Computed values

Q: What does PBEsol give for K₃Au₃H₄F₂ (Cm)?
A: The mean distance from the K site to its first shell of neighbours is 2.746 Å.